First-principles data

r2SCAN gives MgCdSSe (R3m, No. 160) an E<sub>f</sub> of -1.18 eV/atom.

PET-OMat-S (machine-learned potential) gives Sr2AlAu (Amm2) an average volume per atom of 32.0 Å3/atom.

r2SCAN predicts that SiGe (Imm2) has a calculated direct gap E<sub>g</sub>,dir of 0.553 eV.

PBEsol predicts that RhAgCaH<sub>6</sub> (F-43m, No. 216) has an average electron effective mass of 0.55 m_e.

LDA gives Al<sub>2</sub>Cu<sub>2</sub>MgBa (P-3m1, No. 164) an average volume per atom of 20.4 Å3/atom.

SevenNet-0 (machine-learned potential) gives Zr2CdC (P63/mmc) an E<sub>f</sub> of -0.62 eV/atom.

PBEsol predicts that VNb<sub>2</sub>HfC<sub>4</sub> (P4/mmm, No. 123) has a density of states within about 0.2 eV of the Fermi energy of 0.423 states/eV per atom, a VRH shear modulus G of 211.2 GPa, a polycrystalline Young's modulus (Hill) of 512.1 GPa, a single-crystal elastic constant C11 of 660.2 GPa, a single-crystal elastic constant C12 of 107.8 GPa and a single-crystal elastic constant C13 of 120.6 GPa.

N12 predicts that Be<sub>4</sub>Se<sub>3</sub>O (P-43m, No. 215) (uniaxial strain ε = +2% along [110]) has a static k value of 8.5.

N12 predicts that Au<sub>2</sub>Nb<sub>5</sub>Ta<sub>3</sub> (Amm2, No. 38) has a density of states within about 0.2 eV of the Fermi energy of 0.916 states/eV per atom.

HSE06 gives Cu<sub>3</sub>Ru (Pmmm, No. 47) (cell parameters taken from RuIr<sub>3</sub>) a density of states within about 0.2 eV of the Fermi energy of 0.550 states/eV per atom and a mean magnitude of the group velocity on the Fermi surface of 4.712 10⁵ m/s.

PBEsol+DMFT predicts that V<sub>2</sub>ZrS<sub>2</sub>Se<sub>4</sub> (C2, No. 5) has a maximum PM-phase persistent d-shell moment of 0.966 μ_B, a maximum instantaneous local moment of a d shell of 1.984 μ_B and a quasiparticle mass enhancement 1/Z of 1.854.

PBEsol gives Al<sub>2</sub>Ga<sub>2</sub>InP<sub>5</sub> (Imm2, No. 44) a lowest Γ-point phonon frequency excluding acoustic modes (imaginary reported as negative) of 62.94 cm-1, a one-third of the trace of the high-frequency dielectric tensor of 9.735, a κ<sub>l</sub>,avg (300 K) of 28.13 W/(m·K), an isotopically pure lattice thermal conductivity κ<sub>pure</sub> at 300 K, averaged over x, y and z of 28.68 W/(m·K) and a polarization-averaged long-wavelength refractive index of 3.120.

rVV10 predicts that VS<sub>2</sub> (P6<sub>3</sub>/mmc, No. 194) has a magnetization M of 0.23 μ_B/atom.

HSE06 predicts that MoCs<sub>2</sub>Cl<sub>4</sub>Br<sub>2</sub> (I4/mmm, No. 139) has an E<sub>f</sub> of -1.54 eV/atom.

AFQMC gives NaKC<sub>2</sub> (Pmmn, No. 59) a cohesive energy E<sub>c</sub> of 4.178 eV/atom.

PBEsol gives InPt<sub>2</sub>Ba (R-3m, No. 166) a lowest Γ-point phonon frequency excluding acoustic modes (imaginary reported as negative) of 56.47 cm-1, a phonon contribution to the basal-plane electrical resistivity at 300 K of 11.96 μΩ cm, a phonon-induced electrical resistivity in the c direction at 300 K of 96.82 μΩ cm, an electron-phonon interaction constant lambda of 0.330 and an electron mean free path (EMFP) at 300 K of 9.882 nm.